Calculated properties

FeHf$_{2}$KO$_{6}$ (space group Amm2, no. 38) by DFT (r2SCAN) (remark: not the ground state) -> unit-cell parameter a 8.109 Å, unit-cell parameter b 5.661 Å, lattice parameter c 6.009 Å, mass per unit volume 6.597 g cm⁻³, mean nearest-neighbour distance 2.065 Å